crystal, symmetry, system, theory, remark, N–H–Ga bond angle [deg]
wurtzite gallium(III) nitride, P6_3mc, "H interstitial defect complexed with a P substitutional on N, charge +1, Cs symmetry, atom: the defect's H, with 1 N and 1 Ga as neighbours", r2SCAN, the structure may be metastable in r2SCAN, 137